Calculated properties

[HSE06 on r2SCAN geometries] non-crystalline Ga-Zn oxide of metal composition Ga:Zn = 1:5, Zn atom (bonded to 4 O; 3.30 Å from the defect) (the higher in coupling of 2 such) at an O vacancy holding one H (charge -1; as H on metal; the missing O was bonded to 1 Ga and 3 Zn; nearest metals Ga at 1.6 Å, Zn at 1.7 Å, Zn at 2.1 Å, Zn at 2.2 Å and Zn at 3.0 Å) (remark: such values missed their lab check; a learned potential made the glass; it may ionize in a larger cell; metals trap two of the electrons, and in HSE06 such forms are almost never as stable as charge +1; the sign means little, as η is near 1): ⁶⁷Zn NMR quadrupolar coupling parameter C_Q = 12.3 MHz
[r2SCAN] non-crystalline In-Zn oxide of metal composition In:Zn = 1:5, Zn atom (bonded to 5 O at 2.05 to 2.19 Å), no defects, quench #4 (remark: such values missed their lab check; a learned potential made the glass): ⁶⁷Zn NMR quadrupolar coupling parameter C_Q = 8.9 MHz, quadrupolar asymmetry parameter η_Q = 0.80
[LAK on r2SCAN geometries] amorphous phase of In-Ga-Zn-O with 3:2:1 cation stoichiometry, Zn atom (neighbours O at 1.98, 1.99, 2.01 and 2.01 Å; nearest metal Ga at 3.29 Å; 2.78 Å from the defect) at interstitial H (charge +1; as a hydroxyl; nearest metals Ga at 2.5 Å, In at 2.7 Å, Zn at 2.8 Å, Ga at 3.1 Å and In at 3.1 Å) (remark: such values missed their lab check; a learned potential made the glass; includes a lasting rearrangement of the glass): ⁶⁷Zn NMR quadrupolar coupling parameter C_Q = -11.6 MHz, quadrupolar asymmetry parameter η_Q = 0.63
[r2SCAN] non-crystalline In-Zn oxide of metal composition In:Zn = 1:3, Zn atom (bonded to 4 O; 2.64 Å from the defect) at an O vacancy holding one H (charge +1; as H on metal; the missing O was bonded to 1 In and 3 Zn; nearest metals Zn at 1.8 Å, In at 2.1 Å, Zn at 2.5 Å, Zn at 2.6 Å and Zn at 2.9 Å) (remark: such values missed their lab check; a learned potential made the glass): ⁶⁷Zn NMR quadrupolar coupling parameter C_Q = 29.6 MHz, quadrupolar asymmetry parameter η_Q = 0.27